First-principles data

* Fm-3m Pd(100) on R-3m Bi4Te3(10-11): r2SCAN+rVV10 shortest distance across 2.53 Å, interface dipole 0.59 eV
* Os(0001) on LiGaO2(010) (β-NaFeO2 structure): r2SCAN+rVV10 spacing 2.09 Å
* Ir (111) on ZrO$_2$ ($\bar{1}$11) (baddeleyite type): r2SCAN+rVV10 with HSE06 band edges electron barrier 2.15 eV
* Hf(0001) on BaF2(111) (fluorite structure): r2SCAN+rVV10 with HSE06 band edges electron barrier 1.84 eV
* Fm$\bar{3}$m GeTe (100) on R$\bar{3}$m KHoS$_2$ (10$\bar{1}$4): r2SCAN+rVV10 work of separation 0.63 J/m², shortest distance across 2.52 Å, interface dipole 1.12 eV
* R$\bar{3}$m As (0001) on Pm$\bar{3}$m ThRh$_3$ (111): r2SCAN+rVV10 work of separation 2.24 J/m², shortest distance across 2.32 Å, contact potential 0.56 eV
* Ima2 Sr$_2$In$_2$O$_5$ (100)/P6$_3$mc BeO (10$\bar{1}$0) junction: r2SCAN+rVV10 with HSE06 band edges valence offset (film less substrate) 3.71 eV, conduction offset (film less substrate) -3.58 eV
* TiCr$_2$ contact to Si (110): r2SCAN with HSE06 band edges (remark: this method failed its lab check) electron barrier 0.42 eV, hole barrier 0.70 eV
* P6$_3$/mmc Cr$_2$AlC (0001) on F$\bar{4}$3m CdSe (110): r2SCAN+rVV10 shortest distance across 2.40 Å, interface dipole -0.30 eV
* a-HfSiO$_4$/crystalline V$_3$Al interface, interfacial oxygen 4.5 nm⁻²: r2SCAN (remark: a learned potential made the glass) work function of the parted electrode 3.809 eV, unrelaxed work of separation 1.483 J/m²
* P$\bar{4}$m2 InGaP$_2$ (100) [zincblende (110)] contacted by C2/m NbAs$_2$ (20$\bar{1}$): r2SCAN+rVV10 with HSE06 band edges (remark: this method failed a lab check: a barrier's change between two metals on one substrate) electron barrier 0.62 eV, hole barrier 1.16 eV
* I4/mmm Pt$_2$Si (101) on Imm2 SrSi$_6$N$_8$ (010): r2SCAN+rVV10 shortest distance across 2.17 Å, interface dipole -0.15 eV
* P$\bar{6}$m2 NbN (10$\bar{1}$0) on P6$_3$mc BeO (11$\bar{2}$0): r2SCAN+rVV10 (remark: this method failed a lab check: work of separation) work of separation 0.38 J/m²
* amorphous Ta2O5 on SiGe3: r2SCAN (remark: a learned potential made the glass; this method failed its lab check) insulator density 6.855 g/cm³, insulator's optical permittivity 3.909
* I$\bar{4}$2m Cu$_2$HgSiTe$_4$ (110) on R$\bar{3}$m RbTbSe$_2$ (10$\bar{1}$4): r2SCAN+rVV10 work of separation 0.41 J/m², shortest distance across 2.33 Å, interface dipole 1.00 eV
* monolayer PtSe2 on Cu(100): r2SCAN+rVV10 with HSE06 band edges (remark: this method failed a lab check: a barrier's change between two contacts, against spectra) electron barrier 0.934 eV, hole barrier 0.807 eV